PBE+D3(BJ) run on ordered Ga0.8Al0.2P0.2As0.8 (I-4m2) (remark: doubtful: it includes the strain energy of another functional's geometry) finished: E_f = -0.34 eV atom⁻¹
optB88-vdW run on TaReTe4 (P-6m2) finished: E_f = 0.00 eV atom⁻¹
PBE run on Ge2Sb2Te5 (Cm) finished: E_f = -0.07 eV atom⁻¹ [experiment: Ge2Sb2Te5 (layered tetradymite-like, P-3m1): formation enthalpy = -96.16 kJ/mol (298 K, silver-saturated, extrapolated from 455-505 K, EMF of galvanic cells)]
PBE run on CdZnSnO4 (Imma) (remark: doubtful: it includes the strain energy of another functional's geometry) finished: E_f = -1.28 eV atom⁻¹